First-principles data

Within binary-encounter-Bethe (BEB) theory on Hartree-Fock orbitals with an ωB97M-V threshold, gaseous IrCp(C2Me2) (name: (2-butyne)(cyclopentadienyl)iridium) (remark: not checked against measurements; Hartree-Fock's electronic state may differ from DFT's) is found to have an electron-impact TICS at 50 eV of 25.5 Å², an electron-impact TICS at 70 eV of 26.8 Å², an electron-impact TICS at 100 eV of 26.0 Å², an electron-impact TICS at 200 eV of 20.6 Å², an electron-impact TICS at 500 eV of 12.1 Å² and an electron-impact TICS at 1000 eV of 7.33 Å².

Within binary-encounter-Bethe (BEB) theory on Hartree-Fock orbitals with an ωB97M-V threshold, gaseous SiMe2(OEt) (name: ethoxodimethylsilicon) (remark: not checked against measurements) is found to have an electron-impact TICS at 50 eV of 14.9 Å², an electron-impact TICS at 70 eV of 15.8 Å², an electron-impact TICS at 100 eV of 15.4 Å², an electron-impact TICS at 200 eV of 12.2 Å², an electron-impact TICS at 500 eV of 7.13 Å² and an electron-impact TICS at 1000 eV of 4.32 Å².

gaseous ZnEt2(NHMe2) (name: (dimethylamine)diethylzinc) was studied in binary-encounter-Bethe (BEB) theory on Hartree-Fock orbitals with an ωB97M-V threshold (remark: not checked against measurements), where its electron-impact TICS at 50 eV equals 20.9 Å², its electron-impact TICS at 70 eV equals 22.3 Å², its electron-impact TICS at 100 eV equals 21.9 Å², its electron-impact TICS at 200 eV equals 17.7 Å², its electron-impact TICS at 500 eV equals 10.7 Å² and its electron-impact TICS at 1000 eV equals 6.61 Å².

gaseous RhCp(C2H4) (name: (cyclopentadienyl)(ethylene)rhodium) was studied in binary-encounter-Bethe (BEB) theory on Hartree-Fock orbitals with an ωB97M-V threshold (remark: not checked against measurements; Hartree-Fock's electronic state may differ from DFT's), where its electron-impact TICS at 50 eV equals 20.7 Å², its electron-impact TICS at 70 eV equals 21.9 Å², its electron-impact TICS at 100 eV equals 21.4 Å², its electron-impact TICS at 200 eV equals 17.1 Å², its electron-impact TICS at 500 eV equals 10.1 Å² and its electron-impact TICS at 1000 eV equals 6.17 Å².

Within binary-encounter-Bethe (BEB) theory on Hartree-Fock orbitals with an ωB97M-V threshold, gaseous InMeEt (name: ethyl(methyl)indium) (remark: not checked against measurements) is found to have an electron-impact TICS at 50 eV of 12.7 Å², an electron-impact TICS at 70 eV of 13.3 Å², an electron-impact TICS at 100 eV of 12.8 Å², an electron-impact TICS at 200 eV of 10.2 Å², an electron-impact TICS at 500 eV of 6.06 Å² and an electron-impact TICS at 1000 eV of 3.71 Å².

Within binary-encounter-Bethe (BEB) theory on Hartree-Fock orbitals with an ωB97M-V threshold, gaseous MoCp(CO)2 (name: dicarbonyl(cyclopentadienyl)molybdenum) (remark: not checked against measurements; its ionization threshold is unsure; Hartree-Fock's electronic state may differ from DFT's) is found to have an electron-impact TICS at 50 eV of 19.6 Å², an electron-impact TICS at 70 eV of 21.0 Å², an electron-impact TICS at 100 eV of 20.7 Å², an electron-impact TICS at 200 eV of 16.8 Å², an electron-impact TICS at 500 eV of 10.1 Å² and an electron-impact TICS at 1000 eV of 6.18 Å².

Within binary-encounter-Bethe (BEB) theory on Hartree-Fock orbitals with an ωB97M-V threshold, gaseous Rh(acac) (name: (acetylacetonato)rhodium) (remark: not checked against measurements; Hartree-Fock's electronic state may differ from DFT's; a ground state's spin is unsure; spin-contaminated) is found to have an electron-impact TICS at 50 eV of 19.0 Å², an electron-impact TICS at 70 eV of 20.5 Å², an electron-impact TICS at 100 eV of 20.3 Å², an electron-impact TICS at 200 eV of 16.7 Å², an electron-impact TICS at 500 eV of 10.1 Å² and an electron-impact TICS at 1000 eV of 6.21 Å².

gaseous BiI (name: bismuth monoiodide) was studied in binary-encounter-Bethe (BEB) theory on Hartree-Fock orbitals with an ωB97M-V threshold (remark: not checked against measurements), where its electron-impact TICS at 50 eV equals 11.1 Å², its electron-impact TICS at 70 eV equals 10.5 Å², its electron-impact TICS at 100 eV equals 9.39 Å², its electron-impact TICS at 200 eV equals 6.59 Å², its electron-impact TICS at 500 eV equals 3.52 Å² and its electron-impact TICS at 1000 eV equals 2.05 Å².

Within binary-encounter-Bethe (BEB) theory on Hartree-Fock orbitals with an ωB97M-V threshold, gaseous OsCp (name: (cyclopentadienyl)osmium) (remark: not checked against measurements; Hartree-Fock's electronic state may differ from DFT's; a structure keeps a stray imaginary mode) is found to have an electron-impact TICS at 50 eV of 16.6 Å², an electron-impact TICS at 70 eV of 17.2 Å², an electron-impact TICS at 100 eV of 16.5 Å², an electron-impact TICS at 200 eV of 12.9 Å², an electron-impact TICS at 500 eV of 7.57 Å² and an electron-impact TICS at 1000 eV of 4.59 Å².

Within binary-encounter-Bethe (BEB) theory on Hartree-Fock orbitals with an ωB97M-V threshold, gaseous ZrCpH2 (name: (cyclopentadienyl)dihydridozirconium) (remark: not checked against measurements; Hartree-Fock's electronic state may differ from DFT's) is found to have an electron-impact TICS at 50 eV of 16.0 Å², an electron-impact TICS at 70 eV of 16.5 Å², an electron-impact TICS at 100 eV of 15.8 Å², an electron-impact TICS at 200 eV of 12.3 Å², an electron-impact TICS at 500 eV of 7.14 Å² and an electron-impact TICS at 1000 eV of 4.31 Å².

Within binary-encounter-Bethe (BEB) theory on Hartree-Fock orbitals with an ωB97M-V threshold, gaseous Hf(NCO) (name: (isocyanato)hafnium) (remark: not checked against measurements; its ionization threshold is unsure; Hartree-Fock's electronic state may differ from DFT's) is found to have an electron-impact TICS at 50 eV of 9.34 Å², an electron-impact TICS at 70 eV of 9.56 Å², an electron-impact TICS at 100 eV of 9.16 Å², an electron-impact TICS at 200 eV of 7.25 Å², an electron-impact TICS at 500 eV of 4.30 Å² and an electron-impact TICS at 1000 eV of 2.62 Å².

gaseous Nb(NH2)3 (name: triamidoniobium) was studied in binary-encounter-Bethe (BEB) theory on Hartree-Fock orbitals with an ωB97M-V threshold (remark: not checked against measurements; Hartree-Fock's electronic state may differ from DFT's), where its electron-impact TICS at 50 eV equals 12.6 Å², its electron-impact TICS at 70 eV equals 13.3 Å², its electron-impact TICS at 100 eV equals 12.9 Å², its electron-impact TICS at 200 eV equals 10.3 Å², its electron-impact TICS at 500 eV equals 6.11 Å² and its electron-impact TICS at 1000 eV equals 3.71 Å².

Within binary-encounter-Bethe (BEB) theory on Hartree-Fock orbitals with an ωB97M-V threshold, gaseous InH(NH2) (name: amidohydridoindium) (remark: not checked against measurements) is found to have an electron-impact TICS at 50 eV of 6.99 Å², an electron-impact TICS at 70 eV of 7.33 Å², an electron-impact TICS at 100 eV of 7.13 Å², an electron-impact TICS at 200 eV of 5.81 Å², an electron-impact TICS at 500 eV of 3.56 Å² and an electron-impact TICS at 1000 eV of 2.21 Å².

Within binary-encounter-Bethe (BEB) theory on Hartree-Fock orbitals with an ωB97M-V threshold, gaseous Fe(CO)4 (name: tetracarbonyliron) (remark: not checked against measurements; Hartree-Fock's electronic state may differ from DFT's; a ground state's spin is unsure) is found to have an electron-impact TICS at 50 eV of 10.5 Å², an electron-impact TICS at 70 eV of 12.0 Å², an electron-impact TICS at 100 eV of 12.6 Å², an electron-impact TICS at 200 eV of 11.3 Å², an electron-impact TICS at 500 eV of 7.35 Å² and an electron-impact TICS at 1000 eV of 4.66 Å².

Within binary-encounter-Bethe (BEB) theory on Hartree-Fock orbitals with an ωB97M-V threshold, gaseous IrCp(CO)(PMe3) (name: carbonyl(cyclopentadienyl)(trimethylphosphine)iridium) (remark: not checked against measurements; Hartree-Fock's electronic state may differ from DFT's) is found to have an electron-impact TICS at 50 eV of 29.8 Å², an electron-impact TICS at 70 eV of 31.5 Å², an electron-impact TICS at 100 eV of 30.8 Å², an electron-impact TICS at 200 eV of 24.5 Å², an electron-impact TICS at 500 eV of 14.4 Å² and an electron-impact TICS at 1000 eV of 8.77 Å².

gaseous Rh(CNMe) (name: (methyl isocyanide)rhodium) was studied in binary-encounter-Bethe (BEB) theory on Hartree-Fock orbitals with an ωB97M-V threshold (remark: not checked against measurements; Hartree-Fock's electronic state may differ from DFT's), where its electron-impact TICS at 50 eV equals 11.2 Å², its electron-impact TICS at 70 eV equals 11.8 Å², its electron-impact TICS at 100 eV equals 11.6 Å², its electron-impact TICS at 200 eV equals 9.39 Å², its electron-impact TICS at 500 eV equals 5.66 Å² and its electron-impact TICS at 1000 eV equals 3.47 Å².